First-principles data

crystal & symmetry & functional & result \\
\hline
orthorhombic Ga$_{3}$CoYGe & Cmcm & r2SCAN with the coupling to phonons & Sommerfeld constant γ from r2SCAN 5.75 mJ/(mol K²) \\
rhombohedral NiMgBr$_{4}$ & R$\bar{3}$m & r2SCAN+rVV10 & formation energy per atom -1.20 eV/atom \\